Computed values

| Crystal | Symmetry | System | Theory | Remark | Result | experiment |
|---|---|---|---|---|---|---|
| (111)-oriented Cr surface | Im-3m | 6.5 Å slab | GGA-PBEsol | - | work function 4.33 eV | Cr (Im-3m): work function = 4.37 eV (300 K, photoelectric threshold) |
| Eu4SeS3 | Pm-3m | - | PW91 | doubtful | density of states within about 0.4 eV of the Fermi level 0.841 states/eV per atom; spin polarisation near the Fermi level 80.65 % | - |
| In4Ga4As4Bi3Sb | R3m | - | GGA-PBEsol | - | density 6.283 g/cm³; mean distance to the nearest neighbour 2.566 Å; lattice constant a 8.739 Å; lattice constant c 21.41 Å; mean distance from Bi to its 4 nearest neighbours 2.752 Å; mean distance from Sb to its 4 nearest neighbours 2.707 Å | - |
| PbF2 | Immm | Cu-on-Pb substitution, 1-in-8 doping, with +1.6% equibiaxial strain parallel to (110) | MACE-MPA-0 (machine-learned potential) | - | substitution energy 3.39 eV | - |
| La2Si3O9 | P63/m | B substituting for Si, 1 in 6 | HSE | - | calculated widest gap near the Fermi level 4.334 eV; calculated gap between filled and empty levels 1.809 eV; net spin moment of the cell 1 μB; largest spin moment on one atom 0.399 μB | - |
| LiPd4AgAl2 | R-3m | Cu-on-Ag substitution, on 1 of 4 sublattice sites | PET-OMat-S (machine-learned potential) | - | substitution energy -0.39 eV | - |
| (010)-oriented SrCa3O4 surface | C2/m | 5.2 Å slab | PBE+D3 | - | electron affinity 1.74 eV | - |
| (010)-oriented ZnWO4 surface | P2/c | 11.6 Å slab | GGA-PBE | - | surface energy 0.25 J/m² | - |